Simulation summary

r2SCAN+rVV10 gives ordered Cd₀.₈Zn₀.₂Te in I4̄m2, no. 119 an average volume per atom of 33.3 Å³/atom.
r2SCAN gives NaAl(CO₃)(OH)₂ in Imma, no. 74 a formation energy per atom of -1.97 eV atom⁻¹. Experimentally, NaAl(CO3)(OH)2 (Imma) has a formation enthalpy of -1964 kJ/mol (dawsonite, 298.15 K).
RPBE gives the (310) surface plane of tetragonal InTe a surface energy γ of 0.05 J m⁻².
r2SCAN gives Sc₇Al₈WF₄₈ in R3̄, no. 148 an average volume per atom of 13.2 Å³/atom.
RPBE predicts that the (0001) surface plane of BiNi₄O₈ in R3̄m, no. 166 has an E_ads of OOH (RPBE) of 3.86 eV.
r2SCAN gives the (111) surface plane of Th₅Rh₂ in C2/c, no. 15 a surface energy γ of 1.28 J m⁻².
r2SCAN+rVV10 predicts that the (110) surface plane of CuMg₂GaS₄ in Pmn2₁, no. 31 has an E_vac − E_VBM of 5.37 eV.
r2SCAN predicts that the (211) surface plane of Ta₄Os in I4/m, no. 87 has an electron work function of 3.76 eV.